Computed values

Compound  Case  Method  Remark  Result
Ru(0001), with a full layer of H in fcc hollows  reaction Hf(MeCp)2Me(OMe) → Hf(MeCp)2(OMe)* + Me* (Hf(MeCp)2Me(OMe) = methoxo(methyl)bis(methylcyclopentadienyl)hafnium), 1.01 nm² cell  r²SCAN+rVV10  this method missed its lab check on barriers; from a constrained structure, not a true saddle  ΔETS (vs. separated reactants) -0.03 eV
OH-terminated amorphous Al2O3 (7.2 OH nm⁻²)  reaction WOCl4 → WOCl3* + Cl* at a full inhibitor layer of aniline (bound by aniline + OH* → C6H6N* + H2O; 4.5 per nm²), A = 1.11 nm² per cell  rev-vdW-DF2//r²SCAN+rVV10  not checked against measurements; from a constrained structure, not a true saddle; one patch of a glass that a learned potential made; the slab has a lower form  ΔETS (vs. separated reactants) 3.98 eV; ETS − EIS, with the adsorbed state as initial state (IS) 4.46 eV; ETS(inhibited) − ETS(uninhibited), each at its best site 4.84 eV
methylated a-SiO2 slab modeling SiOCH, bearing 2.8 Si-CH3 groups and 1.4 OH groups per nm²  reaction O-[C3H9Si]* + AlH3(NMe3) → O-AlH2(NMe3)* + [C3H9Si]H (AlH3(NMe3) = trihydrido(trimethylamine)aluminium) at a full inhibitor layer of (dimethylamino)trimethylsilane (bound by SiMe3(NMe2) + H* → SiC3H9* + C2H7N; 0.7 per nm²), A = 1.45 nm² per cell  HSE06-D3(BJ)//r²SCAN+rVV10  not checked against measurements; an unconfirmed saddle; one patch of a glass that a learned potential made; the slab may have a lower form  ΔETS (vs. separated reactants) 0.23 eV; ETS − EIS, with the adsorbed state as initial state (IS) 0.82 eV
bare W(110)  reaction [C4H9S]* + Hf(OtBu)4 → OtBu* + [C4H9S]Hf(OtBu)3 (Hf(OtBu)4 = tetrakis(tert-butoxo)hafnium) at a full inhibitor layer of butanethiol (bound by BuSH → C4H9S* + ½ H2; 6.1 per nm²), less one molecule per cell,, 1.48 nm² cell  rev-vdW-DF2//r²SCAN+rVV10  not checked against measurements; from a constrained structure, not a true saddle; the reference layer relaxed to a lower form  ΔETS (vs. separated reactants) 8.25 eV; ETS − EIS, with the adsorbed state as initial state (IS) 9.12 eV
pristine Cu(111)  reaction HfCl4 → HfCl3* + Cl* at a full inhibitor layer of benzoic acid (bound by PhCOOH → C7H5O2* + ½ H2; 5.4 per nm²), A = 1.48 nm² per cell  optB88-vdW//r²SCAN+rVV10  not checked against measurements; an inhibitor lifts off the surface, over an unknown barrier; includes a rearrangement of the surface; the inhibitors move aside, over an unknown barrier; the top may be a constrained point on the way into the layer  ΔETS (vs. separated reactants) 1.50 eV; ETS(inhibited) − ETS(uninhibited), each at its best site 2.20 eV
OH-terminated disordered RuO2 layer on Ru(0001) at 3.8 OH/nm², modelling native ruthenium oxide  reaction Ru(chd)(CO)3 → C9H7O3Ru* + H* (by C-H scission; Ru(chd)(CO)3 = tricarbonyl(1,3-cyclohexadiene)ruthenium), A = 1.57 nm² per cell  optB88-vdW//r²SCAN+rVV10  r2SCAN+rVV10 missed its lab check on barriers; its electronic state is in doubt; one patch of a glass that a learned potential made  ΔETS (vs. separated reactants) 0.04 eV
bare amorphous HfO2 substrate  reaction [C4H9S]* + Ru(tmm)(CO)3 → [C4H9S]Ru(tmm)(CO)2* + CO (Ru(tmm)(CO)3 = tricarbonyl(trimethylenemethane)ruthenium) at a full inhibitor layer of butanethiol (bound by BuSH → C4H9S* + H*; 0.8 per nm²), A = 1.19 nm² per cell  rev-vdW-DF2//r²SCAN+rVV10  not checked against measurements; an unconfirmed saddle; one patch of a glass that a learned potential made  ΔETS (vs. separated reactants) 0.76 eV; ETS − EIS, with the adsorbed state as initial state (IS) 1.68 eV
bare Mo(110)  reaction MoO2Cl2 → MoO2Cl* + Cl* at a full inhibitor layer of octylphosphonic acid (bound by OctPO3H2 → PC8H18O3* + ½ H2; 5.9 per nm²), 1.54 nm² cell  optB88-vdW//r²SCAN+rVV10  not checked against measurements; its electronic state is in doubt; the inhibitors move aside, over an unknown barrier; the top may be a constrained point on the way into the layer  ΔETS (vs. separated reactants) 6.35 eV